First-principles data

Formula  Symmetry  Functional  ρ [g/cm^3]  Energy above the lowest-energy combination of other phases [meV/atom]  Cohesive energy of the solid [eV atom⁻¹]  Density of states at the Fermi energy [per eV per atom]
LaCo2Al9  P6/mmm  DFT (r2SCAN)  3.74  207  4.02  0.23